DFT results

Crystal	Symmetry	Case	Theory	Remark	ΔHf [eV per atom]
TiWAl6	C2/m	-	WC	doubtful: it includes the strain energy of another functional's geometry	-0.29
AuGaS2	I-42d	-	vdW-DF3-opt2	-	-0.42
La2PtAuGa4Al8	I4/mmm	-	HSE	-	-0.68
NaTlAu2I4	I222	-	r²SCAN	-	-0.71
Co4Ni3Pt	P2/m	-	SCAN+rVV10	doubtful: it includes the strain energy of another functional's geometry	-0.05
In3B2P5	R-3m	-	r²SCAN	-	0.31
P8SeS5	C2/m	-	r²SCAN+D3(BJ)	-	0.08
WNi4	I4/m	-	r²SCAN	-	-0.06
NiAgRh5	R3m	-	GGA-PBEsol	-	0.09
Fe2Si8As3P5	P1	P1 ordering, 58% unlike pairs	PET-OMat-S (machine-learned potential)	-	-0.21
CsVAs2O7	C2	-	GGA-PBEsol	-	-1.61
Ca4Cu2S5O	C2/m	-	HSE	doubtful: it includes the strain energy of another functional's geometry	-1.55
Be3ZnS2Te2	P3m1	-	WC	doubtful: it includes the strain energy of another functional's geometry	-0.54
Hf2NbSn	Cmcm	-	r²SCAN	-	-0.30
Mn2Fe3Al	P4/mmm	-	OFR2	doubtful: it includes the strain energy of another functional's geometry	-0.08
Ti10Mn8FeCu	I4/mmm	-	r²SCAN	doubtful: the cells may be in different spin or electronic states, so their differences needn't come from the stated change	-0.09